Computed values

We ran r²SCAN on tetragonal SnIr4La2Sb3 (#115) and found that its formation energy is -0.74 eV per atom.

We ran r2SCAN shifted to the HSE06 gap on tetragonal MnY2O2Se2 (#115) and found that its threshold energy for direct absorption of 1 per micrometer is 3.34 eV, its calculated blueshift of the absorption onset from the bandgap is 0.37 eV, its threshold energy for direct absorption of 10 per micrometer is 3.45 eV, its direct contribution to the absorption coefficient at 589 nm is 0.00 per μm and its photovoltaic efficiency limit of a 0.5 μm film from direct optical transitions is 1.8 %.